DFT results

Compound	Space group	Case	Functional	Result	experimental value
cesium hexachlorocerate(IV)	P-3m1, no. 164	(0001) surface plane, 6.0 Å film	N12-SX	calculated smallest direct gap 4.149 eV	-
CdLiCsTe2(100)	I-4m2, no. 119	4.6 Å film	N12-SX	calculated smallest direct gap 2.821 eV	-
SnPdAg2F8(110)	P-1, no. 2	11.2 Å film	HSEsol	calculated smallest direct gap 2.813 eV	-
AlGaSrSe4(100)	P4/nbm, no. 125	15.3 Å film	HISS	calculated smallest direct gap 3.478 eV	-
SrB2C2(100)	I4/mcm, no. 140	10.8 Å film	HISS	calculated smallest direct gap 2.430 eV	-
NbRbCl6(11-20)	R-3m, no. 166	14.4 Å film	HSE06	calculated smallest direct gap 3.278 eV	-
boron monoselenide	P-3m1, no. 164	2D sheet, 1 layer	EV93	calculated smallest direct gap 3.460 eV	-
Al3InSb4	Cm, no. 8	-	HSE12	calculated smallest direct gap 1.890 eV	-
barium metavanadate(010)	C2/m, no. 12	3.7 Å film	HISS	calculated smallest direct gap 5.079 eV	-
calcium nitride(10-10)	R-3c, no. 167	5.3 Å film	HSE06	calculated smallest direct gap 0.548 eV	bulk Ca3N2 (α, anti-bixbyite, Ia-3): band gap 1.55 eV
ZnCdO2(010)	Cmc21, no. 36	6.3 Å film	BEEF-vdW	calculated smallest direct gap 0.416 eV	-
RhNaRb2Br6(11-20)	P-3m1, no. 164	11.0 Å film	HSE06	calculated smallest direct gap 2.869 eV	-
Ga2SeS	Pm, no. 6	-	HSE06+D3(BJ)	calculated smallest direct gap 2.109 eV; hole mass (harmonic mean over directions) 0.405 m_e	-
AgSnInSe3	Cmcm	(110) surface, 11.3 Å film	LDA	calculated smallest direct gap 0.747 eV	-
CuYMgP2(11-20)	P3m1, no. 156	16.0 Å film	rMS-RPBEl	calculated smallest direct gap 1.111 eV	-
Zn4BeS5	R3m, no. 160	-	r²SCAN+D3(BJ)-ATM	calculated smallest direct gap 2.966 eV	-